{"compound": "a-GaZnO (Ga:Zn = 1:2)", "system": "Ga atom (bonded to 4 O at 1.81 to 1.89 Å), defect-free, melt-quenched sample 3", "method": "LAK on r2SCAN geometries", "remark": "such values missed their lab check; a learned potential made the glass", "quadrupole coupling C_Q of ⁷¹Ga [MHz]": -18.7}
{"compound": "a-InZnO (In:Zn = 1:2)", "system": "O atom (bonded to 1 In and 3 Zn; 4.00 Å from the defect) at an O vacancy with one H 4.2 Å away (charge -1; as H on metal; the missing O was bonded to 2 In and 2 Zn; the metals nearest to the vacant site are In at 1.6 Å, Zn at 2.0 Å, Zn at 2.5 Å, In at 3.1 Å and Zn at 3.3 Å)", "method": "r2SCAN", "remark": "such values missed their lab check; a learned potential made the glass; it may ionize in a larger cell; metals trap two of the electrons, and in HSE06 such forms are almost never as stable as charge +1", "quadrupole coupling C_Q of ¹⁷O [MHz]": -0.93, "field-gradient asymmetry η": 0.55}
{"compound": "H-decorated V_N near the interface between Al2O3 and GaN(0001)", "system": "depth 1.5 Å in the GaN, Ga-polar (0001) face against Al2O3, interface 1", "method": "HSE06", "remark": "one site in one model; the passivant doesn't stay bonded at the defect; includes a wider rearrangement of the stack; its depth differs with its charge; this method missed its lab check", "transition level above valence band of GaN (+4/+2) [eV]": 1.48, "transition level above valence band of GaN (+2/0) [eV]": 2.60}
{"compound": "am-Ga2O3", "system": "O atom (bonded to 3 Ga; 2.59 Å from the defect) at an O vacancy holding one H (charge +1; as H on metal; the missing O was bonded to 3 Ga; nearest metals Ga at 1.8 Å, Ga at 2.2 Å, Ga at 2.3 Å, Ga at 3.1 Å and Ga at 3.6 Å)", "method": "LAK on r2SCAN geometries", "remark": "such values missed their lab check; a learned potential made the glass", "quadrupole coupling C_Q of ¹⁷O [MHz]": 6.03}
{"compound": "a-GaZnO (Ga:Zn = 2:1)", "system": "O atom (neighbours Ga at 1.86 Å (which has 4 O), Ga at 1.90 Å (5 O), Ga at 2.04 Å (5 O); 3.81 Å from the defect) at an O vacancy (charge 0; the missing O was bonded to 3 Ga; nearest metals Ga at 1.4 Å, Ga at 1.6 Å, Ga at 2.3 Å, Zn at 3.2 Å and Ga at 3.3 Å), convolved with a 1 eV broadening function, energies calibrated on the observed peak of ZnO", "method": "LAK with a full core hole on r2SCAN geometries", "remark": "such values missed their lab check; a learned potential made the glass", "onset of the O K-edge absorption (where the cross-section reaches 0.25 Mb) [eV]": 532.44, "centroid of the O K-edge absorption (over 528 to 548 eV) [eV]": 538.73, "peak energy of the O K-edge absorption (1st of 3 peaks) [eV]": 534.8, "peak energy of the O K-edge absorption (2nd of 3 peaks) [eV]": 540.9, "peak energy of the O K-edge absorption (3rd of 3 peaks) [eV]": 545.7}
{"compound": "layer of atomic O on the Si-terminated tetragonal MoSi2(112) surface", "system": "O coverage of 9.7 atoms/nm²", "method": "RPBE on rescaled rev-vdW-DF2 geometries", "remark": "the same calculation in rev-vdW-DF2 missed its lab check on pure metals; the layer reconstructs the surface, and other reconstructions may be lower; metastable, as a structure with another adatom moved lies lower", "mean adsorption energy per O atom (O taken from gaseous H2O minus H2, negative if exothermic) [eV]": -0.84}
{"compound": "bare GaAs(110)", "system": "etch step *AsH2 + *AsH → *As + AsH3(g) (AsH3 forming from AsH2 and a neighbouring AsH; once the site has reacted with 3 HCl), 1.35 nm² cell", "method": "HSE06-D3(BJ)//r2SCAN+rVV10", "remark": "not checked against measurements; the initial surface may have a lower form; the product's form varies between like surfaces", "reaction energy (to the separated products) [eV]": 2.23, "reaction energy (to the adsorbed products, before desorption) [eV]": 1.16}
{"compound": "gaseous SiMe(OH)2", "system": "name: dihydroxo(methyl)silicon", "method": "binary-encounter-Bethe (BEB) theory on G0W0 levels//ωB97X-D3(BJ)", "remark": "not checked against measurements", "electron-impact ionization rate coefficient (Maxwellian electrons, kT = 2 eV) [m³/s]": 3.3e-16, "electron-impact ionization rate coefficient (Maxwellian electrons, kT = 3 eV) [m³/s]": 2.2e-15, "electron-impact ionization rate coefficient (Maxwellian electrons, kT = 5 eV) [m³/s]": 1.3e-14, "electron-impact ionization rate coefficient (Maxwellian electrons, kT = 10 eV) [m³/s]": 6.9e-14}
{"compound": "adsorbed SiH3SiHSiH3 on Si-terminated TaSi2(10-12) carrying 9.2 pre-adsorbed Cl per nm²", "system": "supercell area of 1.53 nm²", "method": "RPBE//rev-vdW-DF2", "remark": "the same calculation in rev-vdW-DF2 missed its lab check on clean surfaces; the surface itself rearranges; the layer rearranges into a higher form than its reference, and a lower one may exist; an adsorbate has partly split; an adsorbed state may be short-lived; the layer has a lower arrangement that the search missed; may include a further rebuilding of the surface; the layer is metastable", "change in adsorption energy from the clean surface (positive if weaker) [eV]": 2.27}
{"compound": "the reaction Ir(EtCp)(chd)* → Ir(cyclo[C(CHCH3)CHCHCHCH])(chd)* + H* on Ir(211) precovered with 7.7 O per nm²", "system": "1.82 nm² cell, chd: 1,3-cyclohexadiene", "method": "harmonic transition-state theory on optB88-vdW//rev-vdW-DF2", "remark": "the same calculation in rev-vdW-DF2 missed its lab check on clean surfaces' barriers; an adsorbate's ring lies on the surface, and has nearly left its metal; DFT didn't follow the whole path; may be too fast, as any rise to the separated fragments isn't counted", "log10 of the forward rate constant in s⁻¹ (200 °C)": 4.7, "log10 of the forward rate constant in s⁻¹ (300 °C)": 6.2, "log10 of the forward rate constant in s⁻¹ (400 °C)": 7.2}
{"compound": "step HCHO* → CH2* + O* on hfac-precovered Rh(111) (1.3 hfac/nm²)", "system": "1.57 nm² cell, hfac: hexafluoroacetylacetonate", "method": "RPBE//rev-vdW-DF2", "activation barrier from the adsorbed reactant [eV]": 1.10, "reverse activation barrier from the separately adsorbed products [eV]": 1.21}
{"compound": "gas-phase abstraction SiH(N(CH3)2)3 + CH3 → Si(N(CH3)2)3 + CH4", "method": "ωB97M-V//ωB97X-D3(BJ)", "Eckart tunneling factor at the highest transition state (100 °C)": 2.7, "Eckart tunneling factor at the highest transition state (200 °C)": 1.8, "Eckart tunneling factor at the highest transition state (300 °C)": 1.5, "Eckart tunneling factor at the highest transition state (400 °C)": 1.3}